First-principles data

Compound & Method & Remark & Result \\
\hline
tetragonal MgF2(100)/bcc Mo(110) junction & r²SCAN+rVV10 & this method missed its lab check & bulk static ε_zz of the film material (z along the film normal) 5.29; optical dielectric constant of the film's bulk crystal along the film normal 1.96 \\
cementite-type Cr3C(010)/hexagonal MoTe2(0001) junction & r²SCAN+rVV10 & - & smallest cross-interface atomic separation 2.54 Å; dipole potential step across the interface 0.08 eV \\
film of tetragonal CdSnAs2(101) on tetragonal ZnSnAs2(101), fit 2 & r²SCAN+rVV10 with HSE06 band edges & not checked against measurements & band offset VBM(CdSnAs2) − VBM(ZnSnAs2) 0.01 eV; band offset CBM(CdSnAs2) − CBM(ZnSnAs2) -0.44 eV \\
P4/mcc NbTe4(100) on P-4m2 CdZnTe2(100) [zincblende (110)] & r²SCAN+rVV10 & - & smallest cross-interface atomic separation 3.11 Å; dipole potential step across the interface -0.36 eV \\
1L-ZrSSe/1L-PdSe2 & HSE06 with r²SCAN's spin-orbit shift & - & calculated band gap E_g of PdSe2 2.252 eV; calculated band gap E_g of ZrSSe 1.376 eV \\
C15 ScNi2(100)/SiO2(001) (I-42d) junction & r²SCAN+rVV10 & - & smallest cross-interface atomic separation 2.02 Å; dipole potential step across the interface -2.41 eV \\
GaSb(001) contacted by Nb5Si3 & r²SCAN with HSE06 band edges & this method failed its lab check & n-type SBH 0.63 eV; p-type SBH -0.09 eV \\
P212121 BaSiO3(001) on P63/mmc BN(0001) & r²SCAN+rVV10 with HSE06 band edges & - & band offset VBM(BaSiO3) − VBM(BN) 0.07 eV; band offset CBM(BaSiO3) − CBM(BN) 1.01 eV \\